Q: What does Boltzmann equation in r2SCAN give for matlockite-type BaIF (space group P4/nmm)?
A: The share of the lattice thermal conductivity that is tunnelling between modes in r2SCAN at 300 K is 6.32 %, the ratio of the best direction's lattice thermal conductivity to the worst's at 300 K by the Boltzmann equation in r2SCAN is 1.88, the lattice thermal conductivity in its worst direction at 300 K by the Boltzmann equation in r2SCAN is 1.03 W/(m K), the mean width of the phonons, as a share of their frequency, in r2SCAN at 300 K is 3.8 % and the mean lattice thermal conductivity at 300 K by the Boltzmann equation in r2SCAN is 1.63 W/(m K).

Task: estimate the Boltzmann equation in r2SCAN result for Cu2In2TeS3 (space group C2, no. 5).
Answer: share of the lattice thermal conductivity that is tunnelling between modes in r2SCAN at 300 K 1.51 %, ratio of the best direction's lattice thermal conductivity to the worst's at 300 K by the Boltzmann equation in r2SCAN 1.11, lattice thermal conductivity in its worst direction at 300 K by the Boltzmann equation in r2SCAN 5.93 W/(m K), mean width of the phonons, as a share of their frequency, in r2SCAN at 300 K 2.5 % and mean lattice thermal conductivity at 300 K by the Boltzmann equation in r2SCAN 6.26 W/(m K)